First-principles data

FePtCu2 [P4mm]
functional: PET-OMat-S (machine-learned potential)
remark: without LO-TO splitting
maximum zone-center phonon frequency (no LO-TO splitting): 250 cm^-1

Ti3Pt2Si [P4/mmm]
functional: HSE06 hybrid DFT
remark: without LO-TO splitting
maximum zone-center phonon frequency (no LO-TO splitting): 365 cm^-1